DFT results

PBE run on Cu2GaMnSe4 (#82), -0.8% biaxial strain parallel to (001) finished: lattice constant a = 5.586 Å, lattice constant c = 11.49 Å, density = 5.257 g/cm³, mean distance to the nearest neighbour = 2.431 Å, shortest distance from Cu to its first shell of neighbours = 2.419 Å, longest distance from Cu to its first shell of neighbours = 2.421 Å